With PBEsol, we obtain for Mg$_{2}$ScCu (space group P4mm) a lowest zone-center optical phonon frequency (negative if imaginary) of 141.7 cm^-1, a phonon resistivity ρ$_{ph}$ perpendicular to c at room temperature of 11.22 μΩ·cm, a phonon-limited electrical resistivity ρ$_{c}$ at room temperature of 13.92 μΩ·cm, a λ$_{ep}$ of 0.285 and an average distance an electron travels between collisions at room temperature of 9.817 nm.
Calculations on Rb$_{2}$In$_{2}$PbSn (space group P4mm) with r2SCAN yield a lowest zone-center optical phonon frequency (negative if imaginary) of 25.95 cm^-1.
Calculations on Ti$_{2}$NiH$_{2}$ (space group I4/mmm) with HISS (remark: doubtful: it relaxed to a cell whose proportions differ from the given one's by over 8%) yield a lowest zone-center optical phonon frequency (negative if imaginary) of 40.18 cm^-1.
Calculations on Cu2ZnGeTe4 (space group I-42m) (-1.5% uniaxial strain along [110]) with MACE-MPA-0 (machine-learned potential) yield a lowest zone-center optical phonon frequency (negative if imaginary) of 50.02 cm^-1.